Simulation summary

compound; symmetry; case; functional; energy of substitution [eV]
In4GaAlN6; R3; O atom occupying a N lattice site (next to 4 In), substitution level 1/12; MACE-MPA-0 (machine-learned potential); -2.92